{"compound": "AlB2N3", "space_group": "#8", "system": "-1% uniaxial strain along [001]", "method": "PBE", "lattice constant a [Å]": 5.828, "lattice constant b [Å]": 2.640, "lattice constant c [Å]": 6.985, "density [g/cm³]": 2.856, "mean distance to the nearest neighbour [Å]": 1.541, "shortest distance from B to its first shell of neighbours [Å]": 1.478}